Computed values

At the r2SCAN+rVV10 with HSE06 band edges level, P21/m TiS3(001) on I4/mcm CsN3(101) shows a valence-band edge of TiS3 above that of CsN3 of 0.42 eV and a conduction-band edge of TiS3 above that of CsN3 of -3.90 eV. According to r2SCAN+rVV10 with HSE06 band edges, R3m CsGeI3(11-20) on Pnnm RuP2(101) has a valence-band edge of CsGeI3 above that of RuP2 of 0.59 eV and a conduction-band edge of CsGeI3 above that of RuP2 of 0.61 eV.